Simulation summary

With r2SCAN meta-GGA, we obtain for TaMoCo3Si (space group R3m) a density of 10.84 g/cm^3, a cohesive energy E_c of 5.70 eV/atom and an electronic DOS g(E_F) of 0.927 per eV per atom.

With HSE06 hybrid DFT, we obtain for MgZnSb (space group P-3m1) a density of 4.38 g/cm^3 and a formation energy with respect to competing phases of 109 meV per atom.

Calculations on LaPt4Si2 (space group P42/mnm) with r2SCAN meta-GGA yield a density of 13.56 g/cm^3, a formation energy with respect to competing phases of 122 meV per atom, a cohesive energy E_c of 6.11 eV/atom and an electronic DOS g(E_F) of 0.52 per eV per atom.

Calculations on MnNiAs (space group F-43m) with DFT (PBE) yield a density of 7.00 g/cm^3, a formation energy with respect to competing phases of 24 meV per atom, a cohesive energy E_c of 4.09 eV/atom and an electronic DOS g(E_F) of 0.28 per eV per atom.

With r2SCAN meta-GGA, we obtain for LiZrSe2 (space group P-3m1) a density of 5.26 g/cm^3, a cohesive energy E_c of 4.63 eV/atom and an electronic DOS g(E_F) of 0.40 per eV per atom.

Calculations on LaRhNH (space group Pmmm) with r2SCAN meta-GGA yield a density of 7.83 g/cm^3, a cohesive energy E_c of 4.95 eV/atom and an electronic DOS g(E_F) of 0.544 per eV per atom.

With r2SCAN+rVV10, we obtain for RbBi2F7 (space group Pmmn) a density of 7.27 g/cm^3, a formation energy with respect to competing phases of 40 meV per atom and a cohesive energy E_c of 3.94 eV/atom.

Calculations on CsTaS3 (space group Pnma) with r2SCAN+rVV10 yield a density of 4.73 g/cm^3, a formation energy with respect to competing phases of -49 meV per atom and a cohesive energy E_c of 5.04 eV/atom.

Calculations on Ca2SiO4 (space group Fddd) with r2SCAN meta-GGA yield a density of 3.12 g/cm^3, a formation energy with respect to competing phases of 20 meV per atom and a cohesive energy E_c of 6.19 eV/atom. As measured, Ca2SiO4 (larnite (β), P21/c) has a density of 3.28 g/cm³ (measured specific gravity).

Calculations on MnFeSi3 (space group Pcc2) with r2SCAN meta-GGA yield a density of 5.36 g/cm^3, a formation energy with respect to competing phases of 181 meV per atom and a cohesive energy E_c of 4.50 eV/atom.

With DFT (PBE), we obtain for cubic LaTiO3 (non-spin-polarized) a density of 6.31 g/cm^3, a cohesive energy E_c of 6.95 eV/atom and an electronic DOS g(E_F) of 0.43 per eV per atom.

With r2SCAN+U+rVV10, we obtain for Zn3MnO4 (space group P3m1) a density of 5.43 g/cm^3 and a formation energy with respect to competing phases of 14 meV per atom.

Calculations on NaBC2 (space group C2) with r2SCAN meta-GGA yield a density of 2.42 g/cm^3, a formation energy with respect to competing phases of -37 meV per atom, a cohesive energy E_c of 5.75 eV/atom and an electronic DOS g(E_F) of 0.00 per eV per atom.

Calculations on La2Mn2GeO7 (space group P-421m) with r2SCAN meta-GGA yield a density of 5.48 g/cm^3, a formation energy with respect to competing phases of 59 meV per atom and a cohesive energy E_c of 5.86 eV/atom.

Calculations on LaPt3O6 (space group Cmmm) with r2SCAN meta-GGA yield a density of 10.51 g/cm^3, a cohesive energy E_c of 5.12 eV/atom and an electronic DOS g(E_F) of 0.275 per eV per atom.

With r2SCAN+U, we obtain for BaMn3O4 (space group P21) a density of 4.81 g/cm^3.

With r2SCAN meta-GGA, we obtain for SbSI (space group I41md) a density of 4.29 g/cm^3 and a cohesive energy E_c of 2.56 eV/atom. Experimentally, SbSI (phase not stated) has a density of 5.2 g/cm³ (X-ray).

Calculations on Nb2VC2 (space group P3m1) with r2SCAN meta-GGA yield a density of 7.13 g/cm^3, a cohesive energy E_c of 7.10 eV/atom and an electronic DOS g(E_F) of 0.53 per eV per atom.

With DFT (PBE), we obtain for Rh3Te4 (space group Fd-3m) a density of 8.07 g/cm^3, a formation energy with respect to competing phases of 19 meV per atom, a cohesive energy E_c of 4.18 eV/atom and an electronic DOS g(E_F) of 0.68 per eV per atom.

With r2SCAN+rVV10, we obtain for Cs2RbCl3 (space group P4/mmm) a density of 3.89 g/cm^3, a formation energy with respect to competing phases of 5 meV per atom and a cohesive energy E_c of 3.37 eV/atom.

Calculations on Rb2Te (space group P-1) with r2SCAN+rVV10 yield a density of 2.69 g/cm^3, a formation energy with respect to competing phases of 136 meV per atom and a cohesive energy E_c of 2.45 eV/atom. As measured, Rb2Te (phase not stated) has a density of 3.62 g/cm³ (pycnometric).

Calculations on ordered GaSe0.5S0.5 (space group P63mc) with r2SCAN meta-GGA yield a density of 4.31 g/cm^3, a formation energy with respect to competing phases of 11 meV per atom and a cohesive energy E_c of 3.51 eV/atom.

Calculations on SrMg(BF4)F3 (space group P21/m) with r2SCAN+rVV10 yield a density of 3.69 g/cm^3, a formation energy with respect to competing phases of 43 meV per atom and a cohesive energy E_c of 5.32 eV/atom.

Calculations on K3Mn2Si2O8 (space group C2) with DFT (PBE) yield a density of 2.78 g/cm^3, a formation energy with respect to competing phases of 56 meV per atom, a cohesive energy E_c of 5.06 eV/atom and an electronic DOS g(E_F) of 0.59 per eV per atom.